Compound & Space group & System & Method & Remark & Threshold defect concentration (lowering the lattice thermal conductivity at 300 K by 10%) [cm⁻³] & Threshold defect concentration (lowering the lattice thermal conductivity at 300 K by 50%) [cm⁻³] \\
\hline
beta-gallium oxide & - & substitutional tungsten impurity at the gallium site, Ga octahedral site, q=+2, 1 unpaired e⁻, no phonon scattering by free carriers, average over directions & HSE06 (partly with r2SCAN force constants) + T-matrix and Boltzmann transport & the same calculation in r2SCAN missed its lab check on dopants that give free carriers; the defect's scattering is probably a little low; leaves out scattering by the defect's spin or reorientation & 3.7e+19 & 6.8e+20 \\
wurtzite GaN & P63mc & Nb on Ga's site, charge +1, 1 unpaired electron, no free-carrier scattering, averaged over directions & PBEsol (partly with r2SCAN force constants) + T-matrix and Boltzmann transport & the same calculation in r2SCAN missed its lab check on dopants that give free carriers; the defect's scattering is probably a little low; leaves out scattering by the defect's spin or reorientation; from a small supercell, whose images affect the defect strongly; sensitive to a small gap between the defect's levels & 4.9e+18 & 8.1e+19 \\
rutile tin dioxide & P4_2/mnm & substitutional lanthanum impurity at the tin site, direction-averaged, defect charge -1, carrier-phonon scattering not included & r2SCAN + T-matrix and Boltzmann transport & this method missed its lab check on dopants that give free carriers; the defect's scattering is probably a little low & 1.5e+19 & 2.1e+20 \\
diamond cubic silicon & Fd-3m & rhodium at a substitutional site, zero net charge, N↑ − N↓ = 1 & PBEsol (partly with r2SCAN force constants) + T-matrix and Boltzmann transport & the same calculation in r2SCAN missed its lab check; leaves out scattering by the defect's spin or reorientation; rough, as its electronic state depends on the k-points & 1.1e+18 & 3.4e+19 \\